DFT results

| Crystal | Symmetry | Theory | Theoretical VBM–CBM gap [eV] |
|---|---|---|---|
| CdAg<sub>2</sub>SiTe<sub>4</sub> | I-42m | HSE06+D3 | 1.24 |
| Zn3Mo2O9 | P21/m | DD-RSH-CAM with spin-orbit coupling | 6.53 |
| Y<sub>2</sub>Te<sub>5</sub> | P4/nmm | r²SCAN | 0.00 |
| CdAg<sub>2</sub>GeTe<sub>4</sub> | I-4 | r²SCAN | 0.35 |